DFT results

At the DFT (PBE) level, an ordered Hg0.5Zn0.5S0.75Se0.25(11-20) slab (P3m1, trigonal) (4.1-Å-thick slab) shows an ionization energy of 5.79 eV.
According to SevenNet-l3i5 (machine-learned potential), the (100) surface of orthorhombic NiGe (Pnma) (10.8 Å film) has a surface energy of 1.33 J/m2.
According to DFT (PBE), a PtCrSb2(10-10) slab (P-3m1, trigonal) (3.6-Å-thick slab) (remark: doubtful: it includes the strain energy of another functional's geometry) has a surface energy of 0.64 J/m2.
According to PW91, the (100) surface of Au3CuSn4 (C2/m) (11.0 Å film) has a density of states within about 0.2 eV of the Fermi level of 0.515 states/eV per atom.
According to r2SCAN+D3(BJ), HfWO4 (Pc, monoclinic) has a density of states within about 0.4 eV of the Fermi level of 0.325 states/eV per atom.
According to r2SCAN meta-GGA, the (11-20) surface of WMo2CrN4 (P-3m1) (5.6 Å film) (remark: doubtful) has a work function of 4.27 eV.
At the HSE06@PBE level, a Ba2PCl(11-20) slab (R-3m, rhombohedral) (9.1-Å-thick slab) shows a theoretical band gap of 1.84 eV.
According to DFT (PBEsol), the (0001) surface of dhcp Al (P63/mmc) (11.8 Å film) has a surface energy of 0.98 J/m2. When Al (Fm-3m) is measured, the mean surface energy is 1.08 J/m² (polycrystal).
According to PW91, the (11-20) surface of ZnSnAsSb (R3m) (8.5 Å film) (remark: doubtful: it includes the strain energy of another functional's geometry) has a surface energy of 0.47 J/m2.
According to r2SCAN meta-GGA, PtSeTe (P3m1, trigonal) (remark: doubtful) has a density of states within about 0.4 eV of the Fermi level of 0.289 states/eV per atom.
According to B3LYP, BaSrZrTiO6 (P42/m) has a theoretical widest gap near the Fermi level of 4.352 eV and a theoretical gap between filled and empty levels of 4.352 eV.
At the HSE06 hybrid DFT level, a (001) film of YS (about 11 Å thick, with Gd for the outermost Y) (remark: doubtful: this k-mesh is coarse for a metal) shows a work function of 1.92 eV.
At the DFT (PBE) level, a SnS2(001) slab (Fd-3m, cubic) (5.3-Å-thick slab) shows a mean distance to the nearest neighbour of 2.496 Å, a distance between the film's outermost nuclei of 3.006 Å and a shortest distance between two atoms of 2.481 Å.
At the DFT (PBEsol) level, the (11-20) surface of AgCuGa2O4 (P-6m2) (7.5 Å film) shows an ionization energy of 4.76 eV.
At the LAK level, an isolated sheet of InSbSeTe2 (R3m, rhombohedral) (2L) shows a theoretical band gap of 0.22 eV.
According to DFT (PBE), Y substituting for Hf in Hf2CSn MAX phase (P63/mmc) (6.25% Y) has a density of states within about 0.4 eV of the Fermi level of 0.319 states/eV per atom.
At the HSE06@PBE level, a TlGaAlP3(010) slab (Imm2, orthorhombic) (8.0-Å-thick slab) shows a theoretical band gap of 1.80 eV.
At the SevenNet-l3i5 (machine-learned potential) level, PbSO3 (Pnma, orthorhombic) shows a formation energy of -1.30 eV/atom. In the lab, it shows a formation enthalpy of -657 kJ/mol (298.15 K).
At the revPBE level, a neutral selenium interstitial in Se (P3_121, trigonal) (27-site supercell) shows a theoretical gap between filled and empty levels of 0.023 eV.
At the r2SCAN meta-GGA level, a neutral indium vacancy defect in CuPt-ordered In0.5Ga0.5As (R3m, rhombohedral) (pure-element reservoirs, 28-atom supercell) shows a formation energy of 3.45 eV.
According to WC, chlorine at the oxygen position (site 2 of 3) in Ruddlesden–Popper Ba3Zr2O7 (7.14% Cl doping) has a theoretical widest gap near the Fermi level of 3.238 eV and a theoretical gap between filled and empty levels of 0.000 eV.
At the HSE06 hybrid DFT level, an Al2NP(11-20) slab (P3m1, trigonal) (10.5-Å-thick slab) shows a theoretical smallest direct gap of 1.821 eV.
According to PBE+D3(BJ), SnSSe (P-3m1, trigonal) has a volume of 24.0 Å³/atom.
At the DFT-LDA level, neutral interstitial hydrogen in B4 MgO (magnesium-rich, 36 atoms/cell) (remark: doubtful: it includes the strain energy of another functional's geometry) shows a formation energy of 2.27 eV.